Simulation summary

crystal; symmetry; system; method; remark; result
InSc₂YC; #123; -; optB88-vdW; -; V/N 20.5 Å³/atom
Sn₃Y₅; #193; Lu substituting for Y (15-fold site), 1/20 substitution; rev-vdW-DF2; doubtful: it includes the strain energy of another functional's geometry; energy of substitution 0.30 eV
GaAuNi₂; #51; (100) face, 8.9 Å thick; HSEsol; doubtful: it includes the strain energy of another functional's geometry; γ_surf 1.81 J/m2
MoW₂Ta₂; #166; (11-20) face, 9.0 Å thick; HSE06; doubtful: it includes the strain energy of another functional's geometry; γ_surf 3.18 J/m2
SnTaHfSe₆; #8; two-dimensional (2D) nanosheet, N = 2 layers; r²SCAN+D3(BJ); -; energy of cleavage 0.36 J/m2
ZnHgCd₂Se₄; #115; neutral Cd vacancy, 32 atoms/cell; HSE06; doubtful: the run may have ended in a false, metastable or unconverged electronic or spin state; computed width of the largest electronic gap close to EF 1.143 eV
AlGa₃N₂P₂; #156; Se substituting for N (next to 1 Al and 3 Ga), 1/8 substitution; LDA; -; computed HOMO-LUMO energy gap ΔEHL 0.000 eV
AuMg₂BaSi; #107; (100) face, 6.8 Å thick; HSE06; -; WF 3.48 eV
BaCu4P2; R-3m; -; r²SCAN+SOC; -; formation energy from the elements -0.45 eV atom⁻¹
TiHf₂Mg₃N₆; #12; (100) face, 19.8 Å thick; r2SCAN; -; γ_surf 1.22 J/m2
Hf₂AsP; #194; neutral As-on-P antisite, 32-site supercell, all Δμ = 0 relative to the elemental phases; HSE06; doubtful: it includes the strain energy of another functional's geometry; defect formation energy 0.79 eV
AlAu₄Ag₄; #8; -; PBEsol; -; "density of states within about 0.4 eV of the Fermi energy 0.297 states/eV per atom; highest Γ-point phonon frequency of the simulation cell 197.5 cm^-1; excess enthalpy over a mechanical mixture of I4/mmm Ag₈Al and I4/mmm Au₈Al -47.01 meV/atom"